Simulation summary

The (010) surface of SnCu2Ag in No. 11 (film thickness 9.0 Å) was studied in LDA, where its mean density of states in a window of roughly ±0.2 eV centred on E_F equals 0.287 states/eV per atom.
Ga13Ge2 in No. 166 was studied in PBEsol (remark: doubtful), where its mean density of states in a window of roughly ±0.4 eV centred on E_F equals 0.254 states/eV per atom.
Within PBE, the (11-20) surface of SiPb in P63mc (4.4 Å film) is found to have a surface energy of 0.5 J m⁻².
Within revPBE, ordered GeS0.5Te0.5 in No. 31 is found to have a theoretical band gap of 0.4 eV.
The S_{F} defect in cubic SrF2 in No. 225 (1/16 substitution) was studied in PBEsol, where its ΔE_sub equals 7.2 eV.
A (0001) surface slab of Sc2O3 (thickness ~7 Å, Se replacing the outermost O atoms) was studied in PBEsol, where its mean density of states in a window of roughly ±0.2 eV centred on E_F equals 0.658 states/eV per atom.
Within RPBE, the Fe_{Ge} defect (site 1 of 2) in ordered Ge0.5Si0.5O2 in No. 47 (25% Fe-doped) is found to have a total magnetization of the cell of 2 μB and a maximum spin magnetic moment on a single atom of 1.598 μB.
Sb substituting for Se in CdHgSSe in P3m1 (1 in 9) was studied in PBE+D3(BJ) (remark: doubtful: the moment doesn't fit the electron count, so bands are partly filled on this k-mesh), where its total magnetization of the cell equals 0.671 μB and its maximum spin magnetic moment on a single atom equals 0.131 μB.
Within PBEsol, S substituting for As (site 2 of 3) in In2Al3As5 in Cm (1 in 15) (remark: doubtful) is found to have a ΔE_sub of 0.1 eV.
Within vdW-DF-cx, a neutral O vacancy (site 1 of 6) in Pb3ZrTi2O9 in P4mm (30-atom cell, from the pure elements) (remark: doubtful: it includes the strain energy of another functional's geometry) is found to have a formation energy of 5.7 eV.
ordered CdSe0.2Te0.8 in No. 160 was studied in PBEsol, where its lowest optical phonon frequency at Γ (imaginary shown as negative) equals 21.18 cm-1.
The (110) surface of TaZrC2 in No. 123 (film thickness 6.8 Å) was studied in PBEsol, where its mean density of states in a window of roughly ±0.2 eV centred on E_F equals 0.284 states/eV per atom.